Formula & Symmetry & Case & Method & Remark & Result \\
\hline
Al atom dissolved interstitially in amorphous Al$_{3}$O$_{3}$N & - & charge state +1, averaged over the lowest-energy site in each cell & r2SCAN meta-GGA & a learned potential made the glass & Bader charge on the Al atom 2.07 e; M$_{tot}$ 0 μ_B \\
corundum (aluminum(III) oxide) & - & Ge-H pair (Ge$_{Al}$–H$_{i}$), charge -2, atom: Al with 1 H at 1.72 Å and 6 O at 1.90 to 2.05 Å, 1.7 Å from the defect & r2SCAN meta-GGA & - & Al Bader charge q (ground state) 2.52 e; Δq$_{Bader}$(Al) relative to the pristine bulk 0.00 e \\
wurtzite aluminium nitride & - & aluminum–nitrogen divacancy (Va$_{Al}$–Va$_{N}$), charge state -2 & r2SCAN meta-GGA & the vacancy's electrons may be shared out unevenly & q$_{Bader}$(Al) for one atom at 2.3 Å from the defect center (3rd highest in value of 3 site types there) 1.79 e; Al Bader charge Q$_{B}$ (single atom, 2.3 Å from defect centre, 2nd highest value among 3 types there) 1.86 e; Bader atomic charge of a single aluminum atom located 2.3 Å from the centre of the defect, ranked highest by value of 3 types at that distance 1.94 e; average net Bader charge of 2 nitrogen atoms at a distance of 2.6 Å from the defect centre -2.32 e; Bader charge of one N atom 2.7 Å from the defect center -2.34 e; Bader charge of one N atom 2.9 Å from the defect center -2.40 e \\
Al atom dissolved interstitially in amorphous ZrO$_{2}$ & - & in charge state +3, mean value across supercells & r2SCAN meta-GGA & a learned potential made the glass & Bader charge of Al in the initial-state minimum before the hop 2.58 e; total spin magnetic moment at the initial NEB endpoint 0 μ_B; Al nearest-neighbor distance before migration 1.79 Å; strain energy of the glass in the initial state of migration 5.06 eV \\
one Al atom on free-standing monolayer 1H-MoSe2 with one Se vacancy in the upper face & - & where it lands from above & r2SCAN+rVV10 & - & Bader charge on the Al atom 0.75 e; site-projected moment of Al (Hirshfeld scheme) 0.81 μ_B; M$_{tot}$ 3 μ_B; closest Al–Mo distance 2.74 Å \\
bare Si(100) in the p(2×2) buckled-dimer reconstruction & - & Al atom (bonded to H and 2 C, and to 3 Si of the surface) of intact adsorbed AlHMe2, 0.85 nm⁻² coverage & r2SCAN on r2SCAN+rVV10 geometries & at best metastable, as a reacted form is lower & ground-state q$_{Bader}$(Al) 2.18 e \\
clean (110)-oriented NiAl surface & - & surface Al atom (bonded to 6 Ni and 4 Al, and to Br of the adsorbate; 0.1 Å above the adsorbate-free surface's top heavy atom; one of 4 alike) beside intact adsorbed TiBr4, 1.08 nm⁻² coverage & r2SCAN on r2SCAN+rVV10 geometries & - & ground-state q$_{Bader}$(Al) 1.69 e; Bader charge of Al with the core hole (hole charge included) 0.16 e \\
IrO2 & P42/mnm & Al migration by the vacancy mechanism, on Ir's site, paired with a vacancy of Ir & r2SCAN meta-GGA & - & QTAIM (Bader) net atomic charge of Al at the saddle point 2.60 e; transition-state aluminum magnetic moment 0.01 μ_B; relaxation volume at the saddle point -1.1 Å^3; d$_{min}$(Al-O) at the TS 1.84 Å \\